Computed values

crystal & space group & case & functional & remark & result \\
\hline
NbW$_2$S$_5$Te & - & neutral vacant S site (site 4 of 5) in a sheet, 27-site supercell & HISS+SOC & doubtful & workfunction 5.2 eV \\
BaCu & R-3m & (11-20) surface, 6.6 Å film & SG4 & - & density of states within about 0.2 eV of the Fermi energy 0.793 states/eV per atom \\
Pb$_3$SnSeTe$_3$ & P4mm & Sb substituting for Te (next to 6 Pb), substituted fraction x = 1/12 & r²SCAN & - & calculated widest gap in the density of states around E$_F$ 0.272 eV; calculated electronic gap between occupied and empty levels 0.000 eV \\
Na$_4$CdAs$_2$(11$\bar{2}$0) surface & R$\bar{3}$m & d$_{slab}$ = 7.7 Å & GGA-PBEsol & - & calculated direct band gap 0.238 eV \\
HfCo$_6$Ge$_4$Si$_2$ & P312 & Ga substituting for Ge (site 1 of 3), substituted fraction x = 1/12 & r²SCAN & doubtful: the cells may differ in a second way, such as a distortion that only some of them made, so their differences needn't come from the stated change & density of states within about 0.4 eV of the Fermi energy 0.525 states/eV per atom \\
PbCdSn$_2$Te$_4$ & P2/m & neutral antisite Cd on the Pb sublattice, 32-atom cell, μ$_i$ = μ$_i$(pure element) & rev-vdW-DF2 & doubtful: it includes the strain energy of another functional's geometry & defect formation energy 0.2 eV \\
NpPd2Ge2 & I4/mmm & (100) surface, 4.1 Å film & LDA & - & surface formation energy 1.5 J m⁻² \\
HfTi$_2$Al$_2$(100) surface & P4/mbm & d$_{slab}$ = 11.1 Å & r²SCAN & - & workfunction 3.9 eV \\
TaNb$_2$W$_5$ & I4/mmm & neutral vacant Nb site, 32-site supercell & r²SCAN+SOC & - & density of states within about 0.4 eV of the Fermi energy 0.602 states/eV per atom \\
Hf$_3$ZrTi$_2$N$_6$ & P4/mmm & - & GGA-PBEsol & - & density of states within about 0.4 eV of the Fermi energy 0.380 states/eV per atom \\
ordered Sc$_3$Hf$_{0.5}$Zr$_{0.5}$ & Pmm2 & - & MACE-MPA-0 (machine-learned potential) & - & volume per atom 23 Å3/atom \\
Ba$_3$Sr$_3$Ca$_8$ & P$\bar{1}$ & neutral vacant Ca site (next to 4 Ba, 6 Ca and 2 Sr), 28-site supercell & r²SCAN & - & density of states within about 0.4 eV of the Fermi energy 1.286 states/eV per atom \\
BaPdAs(11$\bar{2}$0) surface & P$\bar{6}$m2 & d$_{slab}$ = 6.5 Å & PBEsol+SOC & - & surface formation energy 0.9 J m⁻² \\
Rb$_2$SiS$_3$ & C2/m & Se substituting for S (site 1 of 3), doped with 4.17% selenium & HSE & doubtful & length of lattice vector a 13.50 angstrom \\
C & P6/mmm & - & r²SCAN+rVV10 & - & length of lattice vector a 2.457 angstrom; lattice parameter c 3.540 angstrom \\
MgNbCo2 & Fm-3m & - & HISS & - & calculated VBM–CBM gap 0.0 eV \\